Formula & Symmetry & Case & Theory & CBM depth below vacuum [eV] \\
\hline
Cs$_{3}$(B$_{12}$H$_{12}$)Cl (11$\bar{2}$0) & R$\bar{3}$m & outermost layer a half layer of Cs, subsurface 2 H, from the bulk band edges & r2SCAN & -0.03 \\
Rb$_{2}$MnTe$_{2}$ (130) & Ibam & outermost layer Rb, subsurface a half layer of Te and RbTe, from the bulk band edges & HSE06 & 0.64 \\